DFT results

RbLiCl2 (P4/nmm); r2SCAN+D3(BJ); ΔEf: -2.2 eV per atom
La2YCd intermetallic (P4/mmm); r²SCAN (remark: doubtful: two programs disagree under PBEsol); average volume per atom: 31 Å3/atom
PtRh3 intermetallic (Pm-3m); HSE; lowest Γ-point phonon frequency excluding acoustic modes (imaginary reported as negative): 163.1 1/cm
MoNi (Pmma), +2.25% shear strain between [001] and [100]; r²SCAN; lowest Γ-point phonon frequency excluding acoustic modes (imaginary reported as negative): 61.26 1/cm
Mg6GeO8 (Fm-3m); r²SCAN; total (electronic + ionic) dielectric constant: 9
K2RbLaI6 (potassium rubidium lanthanum iodide) (R3); r²SCAN (remark: doubtful); directionally averaged hole effective mass (harmonic mean): 6.582 m_e
Sr3Ca3Co2CuAl3 (Cm); HSE12; calculated electronic band gap: 0.0 eV
Mg2Zn2HfSnO8 (C2/m); r²SCAN; lowest Γ-point phonon frequency excluding acoustic modes (imaginary reported as negative): 84.40 1/cm
Ca2GeSiN4 (I-4); GGA-PBEsol; directionally averaged hole effective mass (harmonic mean): 0.968 m_e; GH: 65.39 GPa; polycrystalline Young's modulus (Hill): 168.2 GPa; elastic stiffness c11: 324.1 GPa; elastic stiffness c12: 74.46 GPa
ZnTiN2 (zinc titanium nitride) (P3m1); HSE; calculated lowest direct bandgap: 2.469 eV
PdSn4 intermetallic (Ccce), at the lattice parameters of AuSn4; r²SCAN; lowest Γ-point phonon frequency excluding acoustic modes (imaginary reported as negative): 39.58 1/cm
GaAl2P2As (I-4m2); B1WC; calculated lowest direct bandgap: 2.525 eV